Task: estimate the r2SCAN+rVV10 with HSE06 band edges result for Pm-3m ScAl3(111) on P63mc ZnO(11-20) (remark: this method failed a lab check: a barrier's change between two metals on one substrate).
Answer: n-type SBH -0.09 eV and p-type SBH 2.61 eV

Q: What does r2SCAN with HSE06 band edges give for TiCr2 on α-Ga2O3(0001) (remark: this method failed its lab check)?
A: The n-type SBH is 0.21 eV and the p-type SBH is 4.42 eV.

Q: What does r2SCAN+rVV10 with HSE06 band edges give for Fe(110)/Si-terminated La2SiO5(010) (X1 oxyorthosilicate type)?
A: The n-type SBH is 2.05 eV.

Task: estimate the r2SCAN with HSE06 band edges result for an Os contact on Ga2AsP(110) (remark: this method failed a lab check: a barrier's change between two contacts on one III–V crystal; this method failed a lab check: a barrier's change between two nitrides or other such compounds on Si or Ge).
Answer: n-type SBH 0.91 eV and p-type SBH 0.89 eV

Q: What does r2SCAN with hybrid band edges give for an amorphous Al0.7Ti0.3O1.65/1L WSe2 gate stack (remark: a learned potential made the glass; this method failed its lab check)?
A: The conduction band offset (Al0.7Ti0.3O1.65 minus WSe2) is 0.297 eV and the valence band offset (barrier for holes from WSe2 into Al0.7Ti0.3O1.65) is 3.999 eV.

Q: What does r2SCAN+rVV10 with HSE06 band edges give for Pm-3m ThTe(100) on I4/mmm Sr2TiO4(001) (remark: this method failed a lab check: a barrier's change between two metals on one substrate)?
A: The n-type SBH is -0.18 eV and the p-type SBH is 3.71 eV.

Q: What does r2SCAN with HSE06 band edges give for PdSn3 on AlGaN2(0001) (remark: this method failed its lab check)?
A: The n-type SBH is 1.47 eV and the p-type SBH is 2.71 eV.

Task: estimate the r2SCAN+rVV10 with HSE06 band edges result for a cubic Cs(111)/orthorhombic SrZnO2(001) stack (remark: this method failed a lab check: a barrier's change between two metals on one substrate).
Answer: n-type SBH 0.24 eV and p-type SBH 3.62 eV

Task: estimate the r2SCAN with HSE06 band edges result for a Nb3Pt contact on Ga2AsSb(110) (remark: this method failed its lab check).
Answer: n-type SBH 0.13 eV and p-type SBH 0.28 eV

Q: What does r2SCAN with HSE06 band edges give for an Al contact on AlGaSb2(110) (remark: this method failed a lab check: a barrier's change between two contacts on one III–V crystal; this method failed a lab check: a barrier's change between two nitrides or other such compounds on Si or Ge)?
A: The n-type SBH is 0.47 eV and the p-type SBH is 0.37 eV.

Q: What does r2SCAN with HSE06 band edges give for a V3Ge contact on AlN(10-10) (remark: this method failed its lab check)?
A: The n-type SBH is 2.24 eV and the p-type SBH is 3.37 eV.

Task: estimate the r2SCAN+rVV10 with HSE06 band edges result for In(101) on LiF(001) (rock salt structure).
Answer: n-type SBH 5.89 eV

Q: What does r2SCAN with HSE06 band edges give for ZrC on GaP(001) (remark: this method failed a lab check: a barrier's change between two contacts on one III–V crystal; this method failed a lab check: a barrier's change between two nitrides or other such compounds on Si or Ge)?
A: The n-type SBH is 0.97 eV and the p-type SBH is 1.26 eV.

Q: What does r2SCAN with HSE06 band edges give for an Y5Sn3 contact on 3C-SiC(001) (remark: this method failed its lab check)?
A: The n-type SBH is 0.45 eV and the p-type SBH is 1.77 eV.

Task: estimate the r2SCAN with hybrid band edges result for an amorphous Nd0.6Al0.4O1.5/InAlAs2 gate stack (remark: a learned potential made the glass; this method failed its lab check; 4f levels left out).
Answer: conduction band offset (Nd0.6Al0.4O1.5 minus InAlAs2) 1.884 eV and valence band offset (barrier for holes from InAlAs2 into Nd0.6Al0.4O1.5) 2.581 eV

Task: estimate the r2SCAN with HSE06 band edges result for a TaCr2 contact on ZnO(000-1) (remark: this method failed its lab check).
Answer: n-type SBH 0.40 eV and p-type SBH 2.10 eV

Q: What does r2SCAN with HSE06 band edges give for NbO on GaN(10-10) (remark: this method failed its lab check)?
A: The n-type SBH is 0.91 eV and the p-type SBH is 2.24 eV.

Task: estimate the r2SCAN with HSE06 band edges result for a Gd3Si5 contact on AlSb(110) (remark: this method failed a lab check: a barrier's change between two contacts on one III–V crystal; this method failed a lab check: a barrier's change between two nitrides or other such compounds on Si or Ge; 4f levels left out).
Answer: n-type SBH 0.82 eV and p-type SBH 0.75 eV

Q: What does r2SCAN+rVV10 with HSE06 band edges give for 1L GaSe contacted by Au(111) (remark: this method failed a lab check: a barrier's change between two contacts, against spectra)?
A: The n-type SBH is 1.082 eV and the p-type SBH is 1.906 eV.

Task: estimate the r2SCAN+rVV10 with HSE06 band edges result for P6/mmm FeSn(10-10) on P42/mnm TiO2(101) (remark: this method failed a lab check: a barrier's change between two metals on one substrate).
Answer: n-type SBH 0.46 eV and p-type SBH 2.92 eV

Task: estimate the r2SCAN meta-GGA result for interstitial F at the NiGe(001)/Ge(001) interface (1.03×10¹⁴ per cm²) (remark: another sort of site lies lower; the Fermi level reaches a band edge; an idealized interface; this method failed its lab check).
Answer: n-type SBH 0.39 eV and p-type SBH -0.04 eV

Q: What does r2SCAN with HSE06 band edges give for a Zn contact on AlP(001) (remark: this method failed a lab check: a barrier's change between two contacts on one III–V crystal; this method failed a lab check: a barrier's change between two nitrides or other such compounds on Si or Ge)?
A: The n-type SBH is 0.81 eV and the p-type SBH is 1.45 eV.

Q: What does r2SCAN+rVV10 with HSE06 band edges give for an orthorhombic Ni2Ge(001)/trigonal GeO2(10-10) stack (remark: this method failed a lab check: a barrier's change between two metals on one substrate)?
A: The n-type SBH is 1.95 eV and the p-type SBH is 3.48 eV.

Q: What does r2SCAN with hybrid band edges give for an amorphous Al0.6Dy0.4O1.5/GaN gate stack (remark: a learned potential made the glass; this method failed a lab check: barrier for electrons; 4f levels left out)?
A: The conduction band offset (Al0.6Dy0.4O1.5 minus GaN) is 2.098 eV.